Calculated properties

compound, space group, method, G-modulus [GPa], E-modulus [GPa], ν, ρ [g/cm3], modulus of hydrostatic compression [GPa], elastic anisotropy (universal index)
tetragonal Fr₂NbSCl₅, I4mm, r2SCAN+rVV10, 7.2, 18.5, 0.30, 4.45, 15.2, 0.47
Pt4Zn3Ga, I4/mmm, r2SCAN, 73.8, 197, 0.34, 15.2, 199, 0.41
CuNi3Se4, P-4m2, r2SCAN, 14.0, 39.5, 0.42, 6.05, 78.1, 0.72
orthorhombic PdPt₂Zn₈, Immm, r2SCAN, 32.2, 89.3, 0.39, 10.6, 129, 2.9
orthorhombic NiRhGe₂, Pmc2₁, r2SCAN, 69.7, 183, 0.31, 8.96, 159, 1.8
Ca2ScAlSe5, Cmc21, r2SCAN, 24.8, 62.9, 0.27, 4.17, 43.5, 0.88
Mg5CuAu4, P4/mmm, r2SCAN, 34.3, 91.3, 0.33, 9.47, 89.2, 2.6
hexagonal SrPd₃Zn₂, P6/mmm, r2SCAN, 48.6, 126, 0.30, 8.16, 103, 0.04
orthorhombic MnSbO₄, Pbcn, r2SCAN+U, 72.0, 189, 0.31, 5.98, 167, 0.53
tetragonal Y₂Ni₄SnGe₃, P-4m2, r2SCAN, 48.8, 130, 0.33, 7.52, 127, 0.36
Mn2RhZn, F-43m, r2SCAN, 45.6, 123, 0.35, 8.32, 132, 12
LiCu2Sn, P63/mmc, r2SCAN, 50.5, 127, 0.25, 7.00, 82.6, 0.60
triclinic FeAl₂(PO₄)₃, P1, r2SCAN+U, 24.2, 42.2, -0.13, 2.44, 11.1, 1.1
K3DyAs2S8, C2/c, r2SCAN+rVV10, 10.9, 27.5, 0.27, 3.06, 18.4, 0.72
tetragonal YTi₄Co₅, P4/mmm, r2SCAN, 76.7, 194, 0.27, 6.64, 138, 0.02
tetragonal TiVMo₆, P4/mmm, r2SCAN, 93.3, 248, 0.33, 9.17, 243, 0.46